According to PET-MAD-S 1.6 (machine-learned potential), neutral Zr_S in triclinic Zr5S2 (P-1) (28-atom host supercell, S-rich regime) has a ΔEf of 6.97 eV. According to SOGGA, neutral V_Y (11-fold site) in hexagonal Y6Ga2Al (P-62m) (pure-element reservoirs, 27-atom supercell) (remark: doubtful: it includes the strain energy of another functional's geometry) has a ΔEf of 2.25 eV. At the rev-vdW-DF2 level, a neutral Si vacancy in Y8Si3Te3Se (R-3m) (30-atom cell, from the pure elements) (remark: doubtful: it includes the strain energy of another functional's geometry) shows a ΔEf of 2.62 eV. According to PET-OMat-S (machine-learned potential), a neutral Na vacancy (8-fold site) in Na16Ba6N (Im-3m) (46-atom cell, from the pure elements) has a ΔEf of 0.33 eV.